{"compound": "LaPd₃Ga₂", "space_group": "P6mm", "method": "DFT-r2SCAN", "net moment [μB/atom]": 0.00}
{"compound": "zirconium tetrachloride", "space_group": "Pca2₁", "method": "HSE06+D3", "net moment [μB/atom]": 0.00}
{"compound": "Hf₂Cu", "space_group": "I4/mcm", "method": "r2SCAN+rVV10", "net moment [μB/atom]": 0.00}
{"compound": "RbNi₂Se₃", "space_group": "R3̄m", "method": "DFT-r2SCAN", "net moment [μB/atom]": 0.00}
{"compound": "InVSe2", "space_group": "P-6m2", "method": "r2SCAN+rVV10", "net moment [μB/atom]": 0.00}
{"compound": "Ca₃NH₃", "space_group": "Pm3̄m", "method": "DFT-r2SCAN", "net moment [μB/atom]": 0.00}
{"compound": "CaZr(BO3)2", "space_group": "R-3", "method": "r2SCAN+rVV10", "net moment [μB/atom]": 0.00}
{"compound": "ordered K₀.₅Li₀.₅BeF₃", "space_group": "I4₁/a", "method": "r2SCAN+rVV10", "net moment [μB/atom]": 0.00}
{"compound": "GaSn₂Br₄Cl", "space_group": "I4/mcm", "method": "DFT-r2SCAN", "net moment [μB/atom]": 0.00}
{"compound": "HoPd₄Ge₃", "space_group": "P4/mmm", "method": "DFT-r2SCAN", "remark": "4f moments left out", "net moment [μB/atom]": 0.00}
{"compound": "YO(IO₃)", "space_group": "Pca2₁", "method": "DFT-r2SCAN", "net moment [μB/atom]": 0.00}
{"compound": "Na2BeI4", "space_group": "Fd-3m", "method": "r2SCAN+rVV10", "net moment [μB/atom]": 0.00}
{"compound": "GaGeO₂(PO₄)", "space_group": "P1", "method": "r2SCAN+rVV10", "net moment [μB/atom]": 0.00}
{"compound": "RbCuSe", "space_group": "I4₁/amd", "method": "r2SCAN+rVV10", "net moment [μB/atom]": 0.00}
{"compound": "Zn₂SnSe₄", "space_group": "I4̄", "method": "r2SCAN+rVV10", "net moment [μB/atom]": 0.00}
{"compound": "Bi₂MgI₂", "space_group": "R3̄m", "method": "DFT-r2SCAN", "net moment [μB/atom]": 0.00}